First-principles data

PmCl2F (space group R3m, No. 160) by r²SCAN+rVV10 shifted to the HSE06 gap (remark: 4f levels left out) → onset of direct absorption at 1 per μm 6.21 eV, computed onset above band gap 0.58 eV, onset of direct absorption at 10 per μm 6.99 eV, direct absorption at 589 nm 0.00 per μm, efficiency of an ideal solar cell 0.5 μm thick by direct absorption 0.0 %